Simulation summary

a-InGaZnO (In:Ga:Zn = 3:1:2), O atom (bonded to 1 In, 1 Ga and 1 Zn; 2.39 Å from the defect) at interstitial H (charge +1; as a hydroxyl; nearest metals Zn at 2.5 Å, In at 2.7 Å, Ga at 2.8 Å, Ga at 3.0 Å and In at 3.1 Å) | r2SCAN meta-GGA (remark: not checked against measurements; a learned potential made the glass; the structure isn't a minimum in HSE06; without the cell's charged background, about 0.2 eV higher per unit of positive charge; with the core hole its sign may differ) | initial-state chemical shift of the O 1s binding energy from its mean in the defect-free film -0.28 eV | initial-state contribution to the O 1s binding energy shift, referenced to the same atom with no defect present 0.15 eV
Bi at the Σ5 symmetric tilt grain boundary on the (210) plane with [001] tilt axis in fcc Al, substitutional at the most open Al site, one solute per 0.89 nm² | r2SCAN meta-GGA (remark: this method missed its lab check) | ΔE_seg (bulk Al substitutional reference, negative = exothermic segregation) -1.40 eV
the Si adatom on Si/Ti-terminated C49 TiSi2(130), ideal cut, lowest-energy termination | DFT (PBEsol) (remark: not checked against measurements; this ideal face wouldn't be stable in equilibrium) | E_f,eff (300 °C, stoichiometric bulk reference) -0.29 eV
otherwise clean Si0.25Ge0.75(001)-2×1, strained to the lattice of Si (−3.0%), reaction H* + H* → H2(g) (recombinative desorption) at neighbouring atoms of two dimers in one row (Si-H and Si-H), 2.36 nm² cell | transition-state theory on RPBE//r²SCAN+rVV10 (remark: r2SCAN+rVV10 missed its lab check on barriers; a state with two lone dangling bonds may have a lower, spin-polarized form; one random arrangement of the alloy) | common logarithm of the reaction rate constant over the barrier (s⁻¹) at T = 300 °C -1.6 | common logarithm of the reaction rate constant over the barrier (s⁻¹) at T = 400 °C 0.6 | common logarithm of the reaction rate constant over the barrier (s⁻¹) at T = 500 °C 2.3
diarsenic triselenide (As2Se3) (space group No. 12), ruthenium in an interstitial position (Ru(i)) | r²SCAN+rVV10 (remark: the guest may have taken a host atom's site) | Bader charge of the Ru atom in charge state +3 0.52 e
gas-phase reaction HfI4 + HOSiH2OSiH2OH → Hf(OSiH2OSiH2OH)I3 + HI, path: proton relay through the neighboring OH; second reactant: a molecular model of a pair of neighbouring silanols; surface modeled: silica | transition-state theory with Eckart tunneling on ωB97M-V//ωB97X-D3(BJ) (remark: not checked against measurements; the direct proton transfer may be lower; overstated, as the saddle lies below the reactants) | log10 rate constant (cm3 molecule-1 s-1, 100 °C, high-P limit) -12.6 | log10 rate constant (cm3 molecule-1 s-1, 200 °C, high-P limit) -13.4 | log10 rate constant (cm3 molecule-1 s-1, 300 °C, high-P limit) -13.9 | log10 rate constant (cm3 molecule-1 s-1, 400 °C, high-P limit) -14.2
a-InGaZnO (In:Ga:Zn = 1:1:4), O atom (bonded to 2 In and 2 Zn at 1.95 to 2.40 Å), sample 3, generated by quenching, no defect introduced | LAK on r²SCAN geometries (remark: such values missed their lab check; a learned potential made the glass) | ¹⁷O quadrupolar coupling constant C_Q -3.18 MHz
the aqueous cleavage of the B-F bond of [B(OH)3-F]⁻ by OH⁻, 3 further explicit waters, etchant at 1 mol/L, dissociative path | LC-ωPBE-D3(BJ)/SMD//B3LYP-D4 (remark: this method missed its lab check; continuum solvation is poor at so high a charge) | maximum Gibbs energy rise from the reactants or any minimum to a later transition state at 25 °C 66.2 kJ mol⁻¹ | log10 of the per-bond transition state theory rate in s⁻¹ at 25 °C in 1 M etchant 1.2
process ZrCl3(NSi2H6)(g) + e⁻ → ZrCl3(g) + NSi2H6⁺(g, rearranged) + 2e⁻ | B2GP-PLYP-D3(BJ)//ωB97X-D3(BJ) (remark: not checked against measurements) | thermodynamic threshold energy at 0 K 10.56 eV
adsorbed HfI4 on bare Ru(0001), not dissociated, surface concentration 0.99E14 cm-2 | rev-vdW-DF2 (remark: the same calculation in r2SCAN+rVV10 missed its lab check; partly dissociated, with a bond stretched by over 18%) | E_ad (negative values indicate attraction to the surface) -5.15 eV
bilayer of MoSSe (S-Mo-Se from the bottom) on MoSSe (Se-Mo-S from the bottom) in AbA CbC stacking, registry given bottom first, anions in caps | DFT-LDA (remark: not checked against measurements) | E_VBM − E_vac (top side) -4.752 eV | E_CBM − E_vac (top side) -3.943 eV
AlN (wurtzite), Zr content 6.25% of cation sites, compensating cation vacancies 2.08% of cation sites, (0001) layer biaxially strained by -1%, one Al44Zr3N48 quasirandom cell, no configurational averaging | DFT (PBEsol) (remark: the same calculation in r2SCAN+rVV10 missed its lab check) | ε_∞ perpendicular to c 4.82 | electronic dielectric constant along [0001] 5.09
the reaction NH3* + Cl* → NH2* + HCl* on Al-terminated Al3Ti(110) | harmonic transition-state theory on r²SCAN+rVV10//rev-vdW-DF2 (remark: the same calculation in rev-vdW-DF2 missed its lab check on barriers) | log10 of the reverse reaction rate per site in s⁻¹ at unit coverages and 300 °C 7.6
Si_db + F (site back-bonded to three Si) near the interface of a Si2N2O film on a Si(001) substrate, depth in Si = 1.0 Å, relative to interface 2 | HISS (remark: one site in one model; the site was built around H, so may be tight; a lower structure may be missing; not checked against measurements) | dissociation energy for release of a free F atom, defect charge q = 0 in both initial and final states 5.47 eV | BE relative to gas-phase atomic F (E_F − E_V = 0 in Si, positive = favorable binding) 5.38 eV | BE relative to gas-phase atomic F (E_F = (E_C + E_V)/2 of Si, positive = favorable binding) 5.47 eV | BE relative to gas-phase atomic F (E_C − E_F = 0 in Si, positive = favorable binding) 5.32 eV
electron-attachment-induced cleavage of vapor-phase SbF2Br into neutral SbFBr and the atomic fluorine anion | B2GP-PLYP-D3(BJ)//ωB97X-D3(BJ) (remark: not checked against measurements) | thermodynamic threshold energy at 0 K 1.36 eV
methylated amorphous SiO2 (a model of SiOCH), with 2.8 Si-CH3 and 1.4 OH per nm², reaction O-H* + SiMe3(NMe2) → O-SiMe3* + HNMe2 (SiMe3(NMe2) = (dimethylamino)trimethylsilane), 1.45 nm² cell, gas at 10 Pa | transition-state theory on rev-vdW-DF2//r²SCAN+rVV10 (remark: not checked against measurements; one patch of a glass that a learned potential made; the slab may have a lower form) | Arrhenius activation energy for desorption of the gaseous product at 250 °C 0.29 eV | log10 of the rate coefficient for desorption of the gaseous product in s⁻¹ at 250 °C 12.9
β-trisilicon tetranitride, titanium-on-silicon substitution (TiSi), uncharged | HSE06 hybrid DFT (remark: its small supercell probably lowers the symmetry) | distance between Ti and its 4 nearest N neighbours 1.87 Å | stretching force constant between titanium and each of its 4 nearest nitrogen atoms 16.8 eV/Å²
Si0.5Ge0.5(100)-(2×1), with one Cl on each dimer atom, etch step (*Si)2SiCl2 → the surface without it + SiCl2(g) (SiCl2 leaving; once the site has reacted with 1 Cl2), at the Si that starts bonded to Cl at 2.04, Cl at 2.06, Si at 2.33 and Si at 2.33 Å, whose 2.33 Å bond breaks, 1.22 nm² cell | r²SCAN+rVV10 (remark: this method missed its lab check on desorption; includes the strain of a crowded layer; one random arrangement of the alloy) | reaction energy for infinitely separated products 2.03 eV
Sn(SiH3)3 → Sn(SiH3)2 + SiH3 (gas phase) | PBE0-D3(BJ)//ωB97X-D3(BJ) (remark: not checked against measurements) | bond dissociation energy D_0 2.00 eV
C at the Σ3 (110) twist grain boundary in bcc Mo, interstitial, 4.75 solute atoms per nm² | PBEsol + Landauer transport (remark: the same calculation in r2SCAN missed its lab check on pure metals' clean boundaries; may not be converged) | increase in resistance-area product over the clean boundary 0.114 fΩ m² | specific resistance 0.855 fΩ m² | mean reflection coefficient for electrons 50.6 % | Landauer G/A 0.5919 ×10¹⁵ S/m²
Pca2₁ Hf0.5Zr0.5O2 with 9.38% Ba on cation sites, compensated by vacancies on 4.69% of O sites, zero stress, single Zr15Hf14Ba3O61 SQS, single domain, axis 1 ∥ long axis, axis 3 ∥ P (fluorite reference) | DFT (PBEsol) (remark: not checked against measurements; a more distorted form of the stress-free polar phase is lower) | elastic stiffness constant C44 70 GPa | elastic stiffness constant C55 54 GPa | elastic stiffness constant C66 65 GPa
m-HfO2(001) between two TaC(001) contacts, O atom (bonded to 3 Hf at 2.04 to 2.14 Å; 4.7 Å into the monoclinic HfO2(001) from the electrode's outer plane) in a stack | r²SCAN ΔSCF (remark: atoms' shifts narrowly missed their lab check; one small model of the interface; the shift's zero is unsure by a few tenths of an eV) | O 1s core-level shift with respect to the mean binding energy 3–5.5 Å from the metal in m-HfO2(001) -0.05 eV
zinc monoxide (ZnO) (space group No. 186), 90° 1/3⟨1-100⟩ partial dislocation on the basal plane, Burgers vector b = 1/3⟨1-100⟩, dislocation line ∥ ⟨11-20⟩, glide plane (0001), most stable core found, periodic dipole array, core–core distance 15 Å | r2SCAN meta-GGA (remark: not checked against measurements) | min. ΔV_Voronoi/V_bulk, Zn core -3.0 % | upper limit of the per-atom Voronoi volume change with respect to the perfect crystal, Zn core 15.7 %
isolated neutral Be–Zn atom pair, lowest-energy electronic state found | scalar-relativistic r²SCAN | highest occupied one-electron energy level at an internuclear separation of 2.4 Å -4.66 eV